compound & symmetry & system & functional & calculated smallest direct gap [eV] \\
\hline
In2Ga3YN6 & P3m1 & -0.75% biaxial strain in the (0001) plane & GGA-PBEsol & 0.560 \\